Calculated properties

| compound | case | method | remark | result |
|---|---|---|---|---|
| H-terminated Si(100)-(2×1) (one H per dimer atom) | surface Si atom (bonded to H and 2 Si, and to F of the adsorbate; 0.1 Å above the adsorbate-free surface's top heavy atom) beside adsorbed atomic F, coverage = 0.85/nm2 | r2SCAN+rVV10 | a bond of the surface opens | bond length Si-H 1.49 Å; bond length Si-Si 2.35 Å; bond length Si-F (to the adsorbate) 1.62 Å |
| Si0.5Ge0.5(100), with OH on each dimer's Si and H on its Ge, on alternate sides of the row | surface Si atom (bonded to H, Si and 2 Ge; 1.6 Å below the adsorbate-free surface's top heavy atom) beside reacted SiHCl3 (split into Cl3HOSi (with OH from the slab, with no bond to the surface) and H (on Si)), coverage 0.82 per nm² | r2SCAN+rVV10 | one random arrangement of the alloy; other products may be lower | bond length Si-H 1.49 Å; bond length Si-Si 2.35 Å; shortest bond length Si-Ge 2.39 Å; longest bond length Si-Ge 2.44 Å |